Calculated properties

[PBE] rhombohedral AgNi [R-3m], Zn substitutional on Ag (Zn_Ag), on 1 of 16 sublattice sites: largest spin moment on one atom = 0.152 μB
[PBE] trigonal Al2CuNiPt [P3m1], (11-20) facet, 8.1 Å thick layer: work function = 4.65 eV
[GFN1-xTB (tight binding)] 3C-GeC: volume = 12.4 Å³/atom
[LDA] BiSb5Te9 [P1], neutral Bi-on-Sb antisite (site 4 of 5), 30-atom cell: computed gap between filled and empty levels = 0.116 eV
[SevenNet-l3i5 (machine-learned potential)] orthorhombic GaTi2Si [Pmc21]: lowest optical phonon at the zone centre (negative if imaginary) = 116.4 cm⁻¹
[PBE] orthorhombic NiZrSi2 [Pmn21], (100) facet, 7.7 Å thick layer (remark: doubtful: it includes the strain energy of another functional's geometry): surface energy = 1.30 J/m2
[PBE+D3(BJ)] monoclinic Mo4Se4TeS3 [Cm], Br substitutional on Se (Br_Se) (site 1 of 4), on 1 of 8 sublattice sites: substitution energy = 1.00 eV
[HSE06] triclinic TiLi5P3 [P-1], neutral Li on the Ti site (Li_Ti), supercell size: 36 atoms: computed widest gap near the Fermi level = 1.260 eV, computed gap between filled and empty levels = 0.000 eV
[PBE] monoclinic AuAg2InO2 [P21/m]: formation energy = -0.18 eV/atom
[PBEsol] monoclinic In2Sc3N5 [C2/m], (100) facet, 14.0 Å thick layer: mean distance to the nearest neighbour = 2.136 Å, distance between the film's outermost nuclei = 12.82 Å, shortest distance between two atoms = 2.011 Å
[HSE06] w-BN, (11-20) facet, 7.6 Å thick layer: electron affinity = 2.10 eV; vs experiment: BN (cubic, F-43m): electron affinity -0.3 eV
[PBE] monoclinic GaB6As [C2], neutral As on the Ga site (As_Ga) (site 1 of 2), supercell size: 32 atoms (remark: doubtful: the average over energy may be far from the value at the Fermi level itself, and can even change the other way): density of states within about 0.4 eV of the Fermi level = 0.050 states/eV per atom